Calculated properties

## Y at the symmetric Σ7 [-111] tilt grain boundary on the (321) plane in bcc Mo, most stable site, one solute atom per 0.93 nm²
r²SCAN results
shortest Y-Mo distance from the solute: 2.83 Å
Bader charge of the Y solute: 1.42 e
Voronoi volume of the Y solute: 20.4 Å³